First-principles data

[r2SCAN meta-GGA] YCoSn (space group C2/m): Sn 5p electron count per atom (filled states) = 3.0, EF-referenced center of mass of the occupied Sn 5p partial DOS = -3.05 eV
[r²SCAN+U] CrTi2O5 (space group P-1): energy separation to the next valence band of the same spin = 0.17 eV
[r2SCAN meta-GGA] shandite Co₃S₂Sn₂: C_abs/V of a small sphere in water (400–700 nm) = 10 μm²/μm³, C_abs/V of a small sphere in water (700–1350 nm) = 4.3 μm²/μm³
[r2SCAN meta-GGA] Sr2Pd3PtIn4 (space group P-4m2): absorptive part of the interband relative permittivity at 3 eV = 5.6, absorptive part of the interband relative permittivity at 5 eV = 5.0
[r2SCAN meta-GGA] AcH₂NpO₆ (space group P1̄): conduction-band density-of-states effective mass = 44 mₑ, effective density of states in the conduction band at room temperature = 7.3e+21 per cm³, energy separation to the next conduction band = 0.55 eV, hole effective mass = 3.3 mₑ, hole density-of-states effective mass = 3.9 mₑ, effective DOS Nv (T = 300 K) = 1.9e+20 per cm³
[r²SCAN+rVV10] RbTlCuCl4 (space group P21/m): energy separation to the next valence band of the same spin = 0.01 eV
[r2SCAN meta-GGA] AlBaIrO₆ (space group P312): ΔEf = -1.95 eV per atom
[r2SCAN meta-GGA] Cu₂K₂MgSe₄ (space group C2/m): average Bader volume per K atom = 21.1 Å^3, average Bader volume per Cu atom = 13.5 Å^3, average Bader volume per Mg atom = 6.2 Å^3, average Bader volume per Se atom = 34.3 Å^3
[r²SCAN+rVV10] Ba2BSe4 (space group P21/m): atomic volume = 27.4 Å³ per atom
[r²SCAN+rVV10 shifted to the HSE06 gap] C₄H₂₀I₈N₂O₄Sb₂ (space group P2₁/c): refractive index at 589 nm for light polarized along a = 2.51, refractive index nb at 589 nm = 2.53, refractive index at 589 nm normal to the ab plane = 2.56
[r2SCAN meta-GGA] Ti₅V (space group Amm2) (remark: metallic, and in good metals electrons carry most of the heat): bulk-to-shear modulus ratio = 2.83, vl = 5.77 km/s, shear wave velocity = 2.83 km/s, average speed of sound = 3.18 km/s, Debye temperature θD = 368 K, minimal lattice thermal conductivity (k_min) = 0.96 W/(m K)
[r2SCAN meta-GGA] NaO₄RbSe (space group P6₃): in-plane (ab) hole effective mass = 27 mₑ, m*h,∥c = 5.5 mₑ
[r2SCAN meta-GGA] As₂BaIrRh (space group I4̄m2), 193Ir Mössbauer parameters: δ(Ir) relative to metallic Ir = -0.66 mm/s
[r²SCAN with spin–orbit coupling] Tl2CdI2Cl2 (space group I4/mmm): SOC-induced valence-band spin splitting = 0.00 meV, spin-splitting parameter α of the valence band = 0.00 eV Å, conduction-band spin splitting = 0.00 meV, conduction-band spin-splitting coefficient α = 0.00 eV Å
[r2SCAN meta-GGA] CaSnZn (space group Pnma): absorptive part of the interband relative permittivity at 0.5 eV = 11, absorptive part of the interband relative permittivity at 0.75 eV = 6.8, absorptive part of the interband relative permittivity at 1 eV = 9.0, absorptive part of the interband relative permittivity at 1.25 eV = 23, absorptive part of the interband relative permittivity at 1.5 eV = 25, absorptive part of the interband relative permittivity at 2 eV = 27
[r2SCAN meta-GGA] RbC3O3N7 (space group Pca21): splitting of the top two valence bands = 0.00 eV